Simulation summary

Al2CaC2 (P2/m) | MACE-MPA-0 (machine-learned potential) | softest optical mode frequency at q = 0 (negative if unstable) 149.7 cm⁻¹
Al2GeSiO7 (Cm) | MACE-MPA-0 (machine-learned potential) | softest optical mode frequency at q = 0 (negative if unstable) 43.78 cm⁻¹
Nb2TiC (P63/mmc) | PET-OMat-S (machine-learned potential) | softest optical mode frequency at q = 0 (negative if unstable) 32.48 cm⁻¹
cubic perovskite TiMgO3 | MACE-MPA-0+D3(BJ) (machine-learned potential) | softest optical mode frequency at q = 0 (negative if unstable) -215.5 cm⁻¹
InBAsSb (Pmm2) | PET-OMat-S (machine-learned potential) (remark: doubtful: it relaxed to a cell whose proportions differ from the given one's by over 8%) | softest optical mode frequency at q = 0 (negative if unstable) 54.65 cm⁻¹
LiNa2CuSe2 (P-6m2), +1% biaxial strain in the (0001) plane | SevenNet-l3i5 (machine-learned potential) | softest optical mode frequency at q = 0 (negative if unstable) 38.59 cm⁻¹
CuSnO2 (P4mm) | DFT (LDA) | softest optical mode frequency at q = 0 (negative if unstable) 152.1 cm⁻¹
InGa2AsBi2 (Cm) | PET-OMAD-S (machine-learned potential) | softest optical mode frequency at q = 0 (negative if unstable) 29.80 cm⁻¹
Al3P2As (P3m1), +1.5% uniaxial strain along [0001] | SevenNet-0 (machine-learned potential) | softest optical mode frequency at q = 0 (negative if unstable) 84.47 cm⁻¹
zinc-blende ZnTe, -1.5% uniaxial strain along [110] | DFT-PBE | softest optical mode frequency at q = 0 (negative if unstable) 168.4 cm⁻¹
GeSSe, freestanding sheet, -2.4% uniaxial strain in its plane, at right angles to a shortest lattice vector | DFT-PBE | softest optical mode frequency at q = 0 (negative if unstable) 104.8 cm⁻¹
Ti3ZrO8 (Cmmm), +3% shear strain between [100] and [010] | DFT (LDA) | softest optical mode frequency at q = 0 (negative if unstable) -63.80 cm⁻¹